Computed values

* tetragonal Sr2Pd3CuSn4 (P-4m2): DFT-r2SCAN states at the Fermi level per eV per atom of its element (Sr 4d) 0.45, states at the Fermi level per eV per atom of its element (Pd 4d) 0.24, states at the Fermi level per eV per atom of its element (Cu 3d) 0.13, states at the Fermi level per eV per atom of its element (Sn 5s) 0.053, states at the Fermi level per eV per atom of its element (Sn 5p) 0.54
* Y2ScP3 (I4/mmm): DFT-r2SCAN states at the Fermi level per eV per atom of its element (Y 4d) 0.085, states at the Fermi level per eV per atom of its element (Sc 3d) 0.086, states at the Fermi level per eV per atom of its element (P 3p) 0.077
* orthorhombic MgRh2Ir (Cmmm): DFT-r2SCAN states at the Fermi level per eV per atom of its element (Rh 4d) 0.88, states at the Fermi level per eV per atom of its element (Ir 5d) 0.99
* hexagonal Zr6NiSn2 (P-62m): DFT-r2SCAN states at the Fermi level per eV per atom of its element (Zr 4d) 0.96, states at the Fermi level per eV per atom of its element (Ni 3d) 0.39, states at the Fermi level per eV per atom of its element (Sn 5s) 0.010, states at the Fermi level per eV per atom of its element (Sn 5p) 0.23
* tetragonal Zr2MoGa (P4/mmm): DFT-r2SCAN states at the Fermi level per eV per atom of its element (Zr 4d) 0.47, states at the Fermi level per eV per atom of its element (Mo 4d) 0.81, states at the Fermi level per eV per atom of its element (Ga 4s) 0.013, states at the Fermi level per eV per atom of its element (Ga 4p) 0.36
* Mg16HfAl12 (R3m): DFT-r2SCAN states at the Fermi level per eV per atom of its element (Hf 5d) 1.13, states at the Fermi level per eV per atom of its element (Al 3p) 0.30
* Zr4Rh3Cu (Pmmm): DFT-r2SCAN states at the Fermi level per eV per atom of its element (Zr 4d) 0.84, states at the Fermi level per eV per atom of its element (Rh 4d) 0.56, states at the Fermi level per eV per atom of its element (Cu 3d) 0.099
* orthorhombic Sc3CoGa (Fmmm): DFT-r2SCAN states at the Fermi level per eV per atom of its element (Sc 3d) 0.80, states at the Fermi level per eV per atom of its element (Co 3d) 0.38, states at the Fermi level per eV per atom of its element (Ga 4s) 0.026, states at the Fermi level per eV per atom of its element (Ga 4p) 0.33